Simulation summary

Crystal	Symmetry	Theory	Result	lab value
HfZrTaSe$_{6}$	R3	r2SCAN+D3(BJ)	mass density 7.107 g/cc; average nearest-neighbour interatomic distance 2.619 Å; lattice parameter a 6.341 Å; lattice parameter c 18.61 Å; average distance from Zr to its 6 nearest neighbors 2.683 Å; average distance from Hf to its 6 nearest neighbors 2.654 Å	-
Cu2HgGeTe4	Pmn21	r²SCAN	mass density 6.592 g/cc; average nearest-neighbour interatomic distance 2.605 Å; lattice parameter a 8.717 Å; unit cell dimension b 7.401 Å; lattice parameter c 7.112 Å; average distance from Te to its 4 nearest neighbors 2.657 Å	Cu2HgGeTe4 (tetragonal, I-42m): density 6.743 g/cm³ (calculated from X-ray cell)
HfSi$_{3}$Ge$_{3}$C$_{7}$	Cm	r²SCAN	mass density 5.698 g/cc; average nearest-neighbour interatomic distance 1.925 Å; lattice parameter a 23.38 Å; unit cell dimension b 3.201 Å; lattice parameter c 4.482 Å; lattice parameter β (conventional cell) 101.0 °	-
ScAgZn4	P63mc	r²SCAN	mass density 7.276 g/cc; average nearest-neighbour interatomic distance 2.649 Å; lattice parameter a 5.070 Å; lattice parameter c 8.496 Å; average distance from Sc to its 16 nearest neighbors 3.029 Å; average distance from Ag to its 16 nearest neighbors 3.033 Å	-
Sc$_{5}$Sb$_{4}$Te	I4/m	r²SCAN	mass density 5.458 g/cc; average nearest-neighbour interatomic distance 2.914 Å; lattice parameter a 9.313 Å; lattice parameter c 5.889 Å; average distance from Sb to its 6 nearest neighbors 2.936 Å	-
Na$_{2}$TaNbO$_{6}$	R3	r²SCAN	mass density 5.807 g/cc; lattice parameter a 5.485 Å; lattice parameter c 13.69 Å; average distance from Ta to its 6 nearest neighbors 1.990 Å; average distance from Nb to its 6 nearest neighbors 1.993 Å	-
H3InNF3	Aem2	r²SCAN	mass density 3.613 g/cc; average nearest-neighbour interatomic distance 1.529 Å; lattice parameter a 5.946 Å; unit cell dimension b 5.928 Å; lattice parameter c 9.848 Å; average distance from In to its 6 nearest neighbors 2.105 Å	-
BaCa$_{3}$Mg$_{4}$P$_{4}$H$_{4}$	I4mm	HSE06	mass density 2.685 g/cc; average nearest-neighbour interatomic distance 2.464 Å; lattice parameter a 5.865 Å; lattice parameter c 17.36 Å; average distance from Ba to its 4 nearest neighbors 2.606 Å; average distance from Ca to its 4 nearest neighbors 2.352 Å	-
Co$_{3}$IrSb$_{4}$P$_{4}$	P1	HSE06	mass density 8.210 g/cc; average nearest-neighbour interatomic distance 2.334 Å; lattice parameter a 5.983 Å; unit cell dimension b 6.043 Å; lattice parameter c 6.050 Å; average distance from Ir to its 7 nearest neighbors 2.499 Å	-
Al$_{3}$GaTeSeS$_{2}$	Cm	r2SCAN+D3(BJ)	mass density 3.553 g/cc; average nearest-neighbour interatomic distance 2.407 Å; lattice parameter a 16.45 Å; unit cell dimension b 3.741 Å; lattice parameter c 6.454 Å; lattice parameter β (conventional cell) 97.34 °	-
CdHg3Ge2Te8	C2	HSE06	mass density 6.309 g/cc; average nearest-neighbour interatomic distance 2.666 Å; lattice parameter a 9.208 Å; unit cell dimension b 11.67 Å; lattice parameter c 9.211 Å; lattice parameter β (conventional cell) 89.99 °	-
HfZr$_{5}$Fe$_{8}$In$_{2}$	C2/m	r²SCAN	mass density 8.896 g/cc; average nearest-neighbour interatomic distance 2.657 Å; lattice parameter a 14.66 Å; unit cell dimension b 4.424 Å; lattice parameter c 7.663 Å; lattice parameter β (conventional cell) 100.0 °	-
Pd$_{4}$Se	Fdd2	r²SCAN	mass density 10.49 g/cc; average nearest-neighbour interatomic distance 2.459 Å; lattice parameter a 9.953 Å; unit cell dimension b 11.83 Å; lattice parameter c 5.426 Å; average distance from Se to its 12 nearest neighbors 2.903 Å	Pd4Se (P-421c): density 10.74 g/cm³ (pycnometry)
Mg$_{4}$Hf$_{3}$ZrRh$_{4}$Ga$_{4}$	P-43m	r²SCAN	mass density 8.776 g/cc; average nearest-neighbour interatomic distance 2.774 Å; lattice parameter a 6.444 Å; average distance from Hf to its 8 nearest neighbors 2.781 Å; average distance from Zr to its 8 nearest neighbors 2.821 Å	-
Ca$_{4}$Tl$_{4}$S$_{4}$Br$_{3}$Cl	R3m	r2SCAN+rVV10	mass density 4.989 g/cc; average nearest-neighbour interatomic distance 2.872 Å; lattice parameter a 8.187 Å; lattice parameter c 23.76 Å; average distance from Cl to its 3 nearest neighbors 2.800 Å; average distance from Br to its 3 nearest neighbors 2.954 Å	-
Ti3Se4STe	Cm	r2SCAN+D3(BJ)	mass density 5.093 g/cc; average nearest-neighbour interatomic distance 2.503 Å; lattice parameter a 6.144 Å; unit cell dimension b 10.65 Å; lattice parameter c 6.174 Å; lattice parameter β (conventional cell) 90.97 °	-
Ba$_{6}$Sc$_{3}$AlO$_{12}$	Amm2	r²SCAN	mass density 5.462 g/cc; average nearest-neighbour interatomic distance 2.172 Å; lattice parameter a 5.770 Å; unit cell dimension b 5.771 Å; lattice parameter c 21.51 Å; average distance from Al to its 5 nearest neighbors 1.938 Å	-
Ni$_{6}$Ga$_{2}$N	Fm-3m	r²SCAN	mass density 8.704 g/cc; average nearest-neighbour interatomic distance 2.014 Å; lattice parameter a 7.280 Å; average distance from Ga to its 12 nearest neighbors 2.574 Å	-
Pd$_{5}$O$_{8}$	F-43m	PBEsol	mass density 6.687 g/cc; average nearest-neighbour interatomic distance 2.039 Å; lattice parameter a 8.687 Å; average distance from Pd to its 4 nearest neighbors 2.046 Å	-
HfRh3In2	Cmmm	r²SCAN	mass density 11.88 g/cc; average nearest-neighbour interatomic distance 2.757 Å; lattice parameter a 4.447 Å; unit cell dimension b 13.32 Å; lattice parameter c 6.766 Å; average distance from Hf to its 8 nearest neighbors 2.750 Å	-
tetragonal Sr4Ti2MoRuO12	I4/mmm	r²SCAN	mass density 5.726 g/cc; average nearest-neighbour interatomic distance 2.096 Å; lattice parameter a 7.886 Å; lattice parameter c 7.790 Å; average distance from Ru to its 6 nearest neighbors 2.019 Å; average distance from Mo to its 6 nearest neighbors 1.930 Å	-
Mg$_{2}$Ta$_{4}$Se$_{3}$S$_{5}$	Pm	r²SCAN	mass density 7.314 g/cc; average nearest-neighbour interatomic distance 2.502 Å; lattice parameter a 5.846 Å; unit cell dimension b 3.423 Å; lattice parameter c 13.27 Å; lattice parameter β (conventional cell) 90.96 °	-
Pt4TiPd3Si2Ge2	I4mm	r²SCAN	mass density 11.96 g/cc; average nearest-neighbour interatomic distance 2.397 Å; lattice parameter a 5.435 Å; lattice parameter c 12.68 Å; mean shortest distance from Pd to any other atom 2.334 Å; mean shortest distance from Ti to any other atom 2.457 Å	-
YLu$_{2}$Au$_{5}$	Amm2	PBEsol	mass density 14.21 g/cc; average nearest-neighbour interatomic distance 2.872 Å; lattice parameter a 3.648 Å; unit cell dimension b 12.65 Å; lattice parameter c 7.213 Å; average distance from Y to its 8 nearest neighbors 2.999 Å	-